Simulation summary

- orthorhombic ZnY2BaO5(011) slab [No. 62]: DFT (r2SCAN) surface energy per unit area 1.07 J m⁻²
- tetragonal AlAg2BS4 [No. 82]: DD-r2SCANH with spin-orbit coupling calculated energy gap 3.69 eV
- rhombohedral Sn8Te7Se [No. 160]: r2SCAN+rVV10 modulus of rigidity 25 GPa, Young's modulus of elasticity 60 GPa
- tetragonal InMg2AgTe4 [No. 121], Sb_Te center: the study of a defect (r2SCAN+rVV10, along one configuration coordinate) Huang–Rhys parameter S of the defect center 9.8, width of the acceptor-related luminescence band at room temperature 0.26 eV
- Zr5Sn3N [P63/mcm], (11-20) surface: DFT (r2SCAN) surface energy per unit area 1.54 J m⁻²
- trigonal K2TeO3 [No. 147]: DFT (r2SCAN) formation energy -1.65 eV/atom
- Na2O [Fm-3m]: hybrid DFT (HSE06) calculated smallest direct band-gap energy Eg,dir 3.47 eV, ρ 2.46 g/cc, formation energy with respect to competing phases -344 meV per atom; vs experiment: density = 2.395 g/cm³
- tetragonal Mo5As4(001) slab [No. 87]: the study of adsorption in HSE06 (starting from r2SCAN's structures) adsorption energy E_ads of H at the HSE06 level -0.93 eV
- In3GaO6 [Ia-3], interstitial Cu: r2SCAN, against HSE06's band edges deepest defect transition level, from the nearer of the VBM and CBM 1.30 eV
- rhombohedral Hf2CN(10-14) slab [No. 166]: DFT (r2SCAN) (remark: on (10−14), with the saddle 0.53 eV below the gas) energy barrier for dissociating gaseous H2O on the surface (r²SCAN) 0.00 eV
- triclinic VSi15C8N32 [No. 1]: DFT (r2SCAN) ρ 2.30 g/cc, formation energy with respect to competing phases 105 meV per atom, cohesive energy 5.91 eV/atom
- orthorhombic RuScSi(101) slab: DFT (r2SCAN) work function φ 3.49 eV
- trigonal ZnGeTeO6 [No. 150]: DD-r2SCANH with spin-orbit coupling DD-r²SCANH direct–fundamental gap difference Eg,dir − Eg 0.00 eV
- Zn2SiO4-III [Pnma]: a search for surface states (r2SCAN) (remark: may differ on a face or cut of like energy) calculated extent of unoccupied surface states into the band gap 0.00 eV, calculated in-gap extent of occupied surface states above the bulk VBM 0.38 eV, calculated total in-gap energy width of surface states 0.38 eV
- orthorhombic Fe10OF19 [No. 38]: r2SCAN+U average volume per atom 12.1 Å^3/atom
- KPd2Hg3 [Cmcm]: DFT (r2SCAN) average volume per atom 24.4 Å^3/atom